At the rev-vdW-DF2 level, the reaction SiH2I2* → SiH2I* + I* on Si-terminated MnP-type RhSi(011) (axes b < a < c) precovered with 4.4 CH2CHCH2 per nm² (in-plane cell area 1.58 nm²) (remark: this method missed its lab check on clean surfaces' barriers; the layer rearranges into a higher form than its reference, and a lower one may exist; a lower path may have been missed; the saddle is mainly another motion than the bond's breaking) shows an activation energy (Ea) relative to the adsorbed reactant state of 1.87 eV, a reverse barrier height, Eb,rev, from products at infinite separation on the surface of 2.26 eV and a transition-state energy relative to the gas-phase reactant of 1.40 eV.
At the HSE06 on r2SCAN geometries level, a Ga atom (bonded to 4 O at 1.81 to 1.92 Å) in amorphous In-Ga oxide (In:Ga = 2:1) (defect-free, quenched sample 3) (remark: such values missed their lab check; a learned potential made the glass) shows a ⁷¹Ga quadrupolar coupling constant C_Q of 19.2 MHz.
At the RPBE level, substitutional Sn on the Rh site at the Σ3 (111)[1-10] symmetric tilt grain boundary of CsCl-type RhAl (one segregated atom for every 0.61 nm² of boundary) (remark: not checked against measurements; the fracture surfaces are metastable) shows a ΔW_sep per solute atom (Rice-Wang), as-cleaved solute site, negative for embrittlement of -2.19 eV.
At the PBE0-D3(BJ)//ωB97X-D3(BJ) level, the pre-reaction complex of the gas-phase protolysis Al(CH₃)₂Cl + CH₃CH(CH₃)OH → Al(CH₃CH(CH₃)O)(CH₃)Cl + CH₄ (singlet spin state) (remark: not checked against measurements) shows a relative enthalpy at 298 K (vs. separated reactants) of -101.3 kJ mol⁻¹.